Task: estimate the r2SCAN+rVV10 result for TlAuBr3 (Cmc21, #36).
Answer: wavelength at the reflectance minimum 430 nm and reflectivity at the dip wavelength 13 %

Task: estimate the r2SCAN result for Sr3ZnAl4 (Pmmn, #59).
Answer: wavelength at the reflectance minimum 740 nm and reflectivity at the dip wavelength 51 %

Q: What does r2SCAN give for MoPdP2 (P63/mmc)?
A: The wavelength at the reflectance minimum is 430 nm and the reflectivity at the dip wavelength is 45 %.

Task: estimate the r2SCAN result for Y6Ru5In (Cmmm, #65).
Answer: wavelength at the reflectance minimum 480 nm and reflectivity at the dip wavelength 37 %

Task: estimate the r2SCAN result for LaNiZn2Ga (Imm2, #44).
Answer: wavelength at the reflectance minimum 530 nm and reflectivity at the dip wavelength 50 %

Task: estimate the r2SCAN result for LaAu2AlSi (P4/nmm, #129).
Answer: wavelength at the reflectance minimum 740 nm and reflectivity at the dip wavelength 44 %

Task: estimate the r2SCAN result for CaTaRu2 (P4/mmm, #123).
Answer: wavelength at the reflectance minimum 610 nm and reflectivity at the dip wavelength 44 %

Q: What does r2SCAN+rVV10 give for La5S6 (C2/m, #12)?
A: The wavelength at the reflectance minimum is 630 nm and the reflectivity at the dip wavelength is 7 %.